DFT results

| Formula | Space group | Theory | Result | measured |
|---|---|---|---|---|
| orthorhombic SnO2H2 | #43 | r2SCAN+rVV10 | density 4.27 g cm⁻³; formation energy ΔE_cp relative to the most competing phases 90 meV per atom; energy of cohesion 3.90 eV per atom | - |
| Cs3Ga8Pb | I-4m2 | DFT-r2SCAN | density 5.62 g cm⁻³; formation energy ΔE_cp relative to the most competing phases 58 meV per atom; energy of cohesion 2.48 eV per atom; DOS(E_F) 0.33 per eV per atom | - |
| orthorhombic Rh3YSi2 | #65 | r2SCAN+rVV10 | density 8.05 g cm⁻³; energy of cohesion 6.35 eV per atom; DOS(E_F) 0.205 per eV per atom | - |
| trigonal BiPb2Au3 | #156 | DFT-r2SCAN | density 12.82 g cm⁻³; energy of cohesion 3.08 eV per atom; DOS(E_F) 0.37 per eV per atom | - |
| monoclinic Be2KBr3Cl2 | #5 | DFT-PBEsol | density 2.97 g cm⁻³ | - |
| Na2Ba2UO2S4 | P-1 | DFT-r2SCAN | density 4.63 g cm⁻³; formation energy ΔE_cp relative to the most competing phases -31 meV per atom; energy of cohesion 4.98 eV per atom | - |
| tetragonal CsHBr2 | #140 | r2SCAN+rVV10 | density 3.66 g cm⁻³; formation energy ΔE_cp relative to the most competing phases -5 meV per atom; energy of cohesion 2.71 eV per atom | - |
| Tl3FeI2F4 | P4/mmm | DFT-r2SCAN | density 6.99 g cm⁻³; formation energy ΔE_cp relative to the most competing phases 32 meV per atom; energy of cohesion 3.43 eV per atom | - |
| rhombohedral PbInRh3S2 | #166 | DFT-r2SCAN | density 8.97 g cm⁻³; formation energy ΔE_cp relative to the most competing phases -9 meV per atom; energy of cohesion 4.47 eV per atom; DOS(E_F) 0.23 per eV per atom | - |
| triclinic Hf3GeO8 | #1 | DFT-r2SCAN | density 9.17 g cm⁻³; formation energy ΔE_cp relative to the most competing phases 53 meV per atom; energy of cohesion 7.07 eV per atom | - |
| CrTeCl | I41md | r2SCAN+rVV10 | density 4.83 g cm⁻³; formation energy ΔE_cp relative to the most competing phases 22 meV per atom; energy of cohesion 3.46 eV per atom | - |
| tetragonal AuCs4Cl3 | #123 | r2SCAN+rVV10 | density 4.97 g cm⁻³; formation energy ΔE_cp relative to the most competing phases 10 meV per atom; energy of cohesion 3.18 eV per atom | - |
| tetragonal ZnNi2CoN | #123 | DFT-r2SCAN | density 8.19 g cm⁻³; formation energy ΔE_cp relative to the most competing phases -1 meV per atom; energy of cohesion 4.20 eV per atom; DOS(E_F) 0.35 per eV per atom | - |
| tetragonal AlMo2Nb | #131 | DFT-r2SCAN | density 8.17 g cm⁻³; formation energy ΔE_cp relative to the most competing phases 13 meV per atom; energy of cohesion 5.58 eV per atom; DOS(E_F) 0.53 per eV per atom | - |
| LiAgTa2O6 | R3 | r2SCAN+rVV10 | density 8.34 g cm⁻³; formation energy ΔE_cp relative to the most competing phases 29 meV per atom; energy of cohesion 6.46 eV per atom | - |
| orthorhombic Pd2TeI2 | #66 | r2SCAN+rVV10 | density 6.42 g cm⁻³; formation energy ΔE_cp relative to the most competing phases 95 meV per atom; energy of cohesion 3.09 eV per atom | - |
| monoclinic SnCa3Ge2Te6 | #6 | rev-vdW-DF2 | density 5.19 g cm⁻³; formation energy ΔE_cp relative to the most competing phases 28 meV per atom | - |
| orthorhombic TiTlRbO3 | #63 | DFT-r2SCAN | density 5.57 g cm⁻³; formation energy ΔE_cp relative to the most competing phases 13 meV per atom; energy of cohesion 5.01 eV per atom | - |
| monoclinic TiZnBaO4 | #9 | DFT-r2SCAN | density 4.57 g cm⁻³; energy of cohesion 5.63 eV per atom | - |
| tetragonal SnCd2SiP4 | #82 | r2SCAN+rVV10 | density 4.46 g cm⁻³; formation energy ΔE_cp relative to the most competing phases 3 meV per atom; energy of cohesion 3.36 eV per atom | - |
| orthorhombic TaRb3Se4 | #62 | r2SCAN+rVV10 | density 4.49 g cm⁻³; formation energy ΔE_cp relative to the most competing phases -171 meV per atom; energy of cohesion 4.06 eV per atom | - |
| Sr(OH)2 | Pnma | optB86b-vdW | density 3.50 g cm⁻³; formation energy ΔE_cp relative to the most competing phases -46 meV per atom | - |
| CaAcN3 | Cm | DFT-PBEsol | density 6.50 g cm⁻³; DOS(E_F) 0.27 per eV per atom | - |
| rhombohedral SnAl2Te4 | #166 | DFT-PBEsol | density 4.98 g cm⁻³ | - |
| rhombohedral Rb3Lu2As3O12 | #167 | DFT-r2SCAN | density 5.03 g cm⁻³; formation energy ΔE_cp relative to the most competing phases 39 meV per atom; energy of cohesion 4.96 eV per atom | - |
| rhombohedral NbTaLi2O6 | #146 | r2SCAN+rVV10 | density 6.11 g cm⁻³; formation energy ΔE_cp relative to the most competing phases 2 meV per atom; energy of cohesion 6.45 eV per atom | - |
| B11 AuTi | #129 | DFT-r2SCAN | density 12.08 g cm⁻³; formation energy ΔE_cp relative to the most competing phases 6 meV per atom; energy of cohesion 4.52 eV per atom; DOS(E_F) 0.51 per eV per atom | - |
| Sillén-type BiBaO2Br | #63 | r2SCAN+rVV10 | density 6.71 g cm⁻³; formation energy ΔE_cp relative to the most competing phases -76 meV per atom; energy of cohesion 4.58 eV per atom | - |
| trigonal IrO2 | #164 | DFT-PBEsol | density 9.70 g cm⁻³; DOS(E_F) 0.91 per eV per atom | IrO2 (tetragonal, P42/mnm): density 11.66 g/cm³ |
| orthorhombic Bi2Na5H | #38 | DFT-r2SCAN | density 4.01 g cm⁻³; formation energy ΔE_cp relative to the most competing phases 60 meV per atom | - |
| hexagonal Au2Mo | #191 | DFT-r2SCAN | density 15.83 g cm⁻³; formation energy ΔE_cp relative to the most competing phases 316 meV per atom; energy of cohesion 3.82 eV per atom; DOS(E_F) 0.36 per eV per atom | - |
| trigonal Zr2AgS3Cl3 | #157 | r2SCAN+rVV10 | density 3.68 g cm⁻³; formation energy ΔE_cp relative to the most competing phases 25 meV per atom; energy of cohesion 4.79 eV per atom | - |